According to DFT (r2SCAN), the As_{Ge} defect in Ni5Al2Ge in #12 (1 of 4 replaced) has an energy of substitution of 0.40 eV.
According to DFT-PBEsol, the Sb_{Ge} defect in Ti4AlGeC2 in #187 (1 of 4 replaced) has an energy of substitution of 0.49 eV.
At the OFR2 level, the Mn_{V} defect in vanadium aluminium carbide MAX phase (1 of 16 replaced) (remark: doubtful: it includes the strain energy of another functional's geometry) shows an energy of substitution of 1.03 eV.
At the DFT (r2SCAN) level, the Mg_{Sr} defect (6-fold site) in strontium oxyorthosilicate (Sr3SiO5) in #130 (1 of 12 replaced) shows an energy of substitution of 1.47 eV.
According to TM, the Rh_{Si} defect in zircon (ZrSiO4) (1 of 6 replaced) (remark: doubtful: it includes the strain energy of another functional's geometry) has an energy of substitution of 9.59 eV.
At the r2SCAN+D3(BJ)-ATM+SOC level, Ge substituting for As (next to 4 Ga) in In3Ga5As8 in Fmm2 (1 in 16) (remark: doubtful: it includes the strain energy of another functional's geometry) shows an energy of substitution of 1.33 eV.
At the PET-OMat-S (machine-learned potential) level, the Sb_{Si} defect in Ag2CuSiS4 in #82 (1 of 4 replaced) shows an energy of substitution of 1.53 eV.
At the PET-MAD-S 1.6 (machine-learned potential) level, Bi substituting for Mo in MoAl5 in R-3c (1 in 8) shows an energy of substitution of 4.65 eV.
At the PET-OMat-S (machine-learned potential) level, the Al_{Ni} defect (12-fold site) in Ti5Ni7 in #164 (1 of 21 replaced) shows an energy of substitution of -0.34 eV.
According to r2SCAN+SOC, the Bi_{Sn} defect in Cu7Sn in #225 (1 of 4 replaced) (remark: doubtful: it includes the strain energy of another functional's geometry) has an energy of substitution of 1.56 eV.
According to DFT (LDA), the Ag_{Au} defect (14-fold site) in Au8Cu4Bi in #12 (1 of 16 replaced) (remark: doubtful: it includes the strain energy of another functional's geometry) has an energy of substitution of 0.07 eV.
According to DFT (r2SCAN), the Pd_{Co} defect (4-fold site) in Co5B2P in #69 (1 of 20 replaced) has an energy of substitution of 1.15 eV.
At the SCAN+rVV10 level, the P_{Se} defect (next to 3 Pb and 3 Sn) in Pb2SnS2Se in #1 (1 of 6 replaced) (remark: doubtful: it includes the strain energy of another functional's geometry) shows an energy of substitution of 1.28 eV.
According to PET-OMAD-S (machine-learned potential), the Sn_{Sb} defect in Sr4Bi2Sb in #122 (1 of 4 replaced) has an energy of substitution of 1.32 eV.
At the DFT (r2SCAN) level, the Pd_{Cu} defect (next to 8 Al, 5 Cu and 1 Ir) in IrCo4Cu3Al8 in #25 (1 of 6 replaced) (remark: doubtful) shows an energy of substitution of -1.27 eV.
At the DFT (r2SCAN) level, the Cl_{O} defect in La5Sn3O in #69 (1 of 4 replaced) (remark: doubtful) shows an energy of substitution of 3.51 eV.
At the MACE-MPA-0 (machine-learned potential) level, Ge substituting for In (14-fold site) in LaY2In3 in P4/mmm (1 in 12) shows an energy of substitution of -0.01 eV.
According to PET-OMat-S (machine-learned potential), the Zr_{Hf} defect in HfCuSn in #129 (1 of 8 replaced) has an energy of substitution of -0.43 eV.
At the hybrid DFT (HSE06) level, W substituting for Bi in PtBiSe in P213 (1 in 8) shows an energy of substitution of 3.12 eV.
At the MACE-MPA-0 (machine-learned potential) level, the Al_{Ga} defect in Fe6GaSi in #123 (1 of 4 replaced) shows an energy of substitution of -0.42 eV.
At the r2SCAN+SOC level, the Sr_{Ba} defect in BaIrCu in #12 (1 of 12 replaced) (remark: doubtful: it includes the strain energy of another functional's geometry) shows an energy of substitution of -0.12 eV.
According to DFT-PBEsol, the Ge_{W} defect in omega-tungsten diboride (1 of 16 replaced) has an energy of substitution of 4.29 eV.
At the hybrid DFT (HSE06) level, Ge substituting for As in thortveitite-type Ca2As2O7 in C2/m (1 in 6) (remark: doubtful: two programs disagree under PBEsol) shows an energy of substitution of 1.40 eV.
According to DFT-PBEsol, the W_{Ta} defect in Ti3Ta2NbRu6 in #164 (1 of 8 replaced) has an energy of substitution of 1.42 eV.